Calculated properties

Q: What does PET-MAD-S 1.6 (machine-learned potential) give for AuInS2 [P3m1, No. 156]?
A: The elastic constant C44 is 3.08 GPa and the Poisson's ratio (Hill average) is 0.407.

Task: estimate the SevenNet-0 (machine-learned potential) result for FeCo2Pd [P4mm, No. 99].
Answer: elastic constant C44 94.94 GPa, Poisson's ratio (Hill average) 0.213, longitudinal speed of sound in a polycrystal 4.042 km/s, transverse speed of sound in a polycrystal 2.442 km/s and elastic Debye temperature 347.8 K